DFT results

Within r2SCAN+rVV10, an inhibitor layer of benzaldehyde (bound by benzaldehyde → C7H5O* + ½ H2) on W (110), bare (1.48 nm² supercell, coverage of 0.7 molecules/nm²) is found to have a mean O-W bond length to the surface of 1.97 angstrom, a mean C-W bond length to the surface of 2.37 angstrom, a mean Bader charge of the largest adsorbed fragment of a molecule of -2.12 e and a μ_cell(inhibited) − μ_cell(uninhibited), positive for the positive end outward of 0.34 e Å.